First-principles data

triclinic C16H22O8 (#2) by evGW@r2SCAN → calculated electronic band gap 6.35 eV
PtRh4 (I4/m) by vdW-DF3-opt2 → atomic volume 14.1 Å³ per atom
orthorhombic CSe (#62) by MS-PBEl → calculated min. direct gap 3.385 eV
cubic Mn3Ge (#221), ↑↑ spin arrangement by r²SCAN (remark: doubtful) → atomic volume 13.6 Å³ per atom
tetragonal AuCd4 (#87) by r²SCAN (remark: doubtful: the cell is unstable against strain in DFT) → C11 81.49 GPa, C12 66.23 GPa, C13 66.02 GPa, C33 83.99 GPa, C44 -12.46 GPa
cubic USn (#221) by PBEsol → net magnetization 1.59 μB/atom
orthorhombic In4AlP4Sb (#44), -1.5% isotropic strain within the (001) plane by r²SCAN → optical transition energy (median) 4.322 eV, E_strained − E_unstrained 3.577 meV/atom, average of the two in-plane principal stresses (tension taken as positive) -1.483 GPa
monoclinic Ba3Au4In2 (#12), -2.4% [010] uniaxial strain, lateral dimensions fixed by PBEsol → DOS within ~0.2 eV of EF 0.653 states/eV per atom, E_strained − E_unstrained 4.470 meV/atom, uniaxial stress (+ tensile, − compressive) -2.026 GPa